DFT results

| crystal | system | method | remark | result |
|---|---|---|---|---|
| Al(CH3CH(CH2)CH3)I2 adsorbed on Al/Cu-terminated η2-CuAl(001) (axes b < c < a) | - | rev-vdW-DF2 | this method missed its lab check | binding energy to the surface (negative if bound) -2.47 eV; formation energy w.r.t. Al(s) + CH4(g) + HI(g) + H2(g) -1.87 eV |
| Q³ α-cristobalite SiO2(101) surface (4.9 SiOH nm⁻²) | band of the C-C stretch of CH bonded to two C and Hf (the lower in wavenumber of 2 such; 2 modes per cell) at the reacting site after the step O-H* + HfCp2Me2 → O-Hf(C5H5)2Me* + CH4, computational cell 1.6 nm² in area | GGA-PBEsol | not checked against measurements; the product may have lower forms; rough, from few k-points | IR intensity per cell summed over both in-plane directions 0.7 km/mol |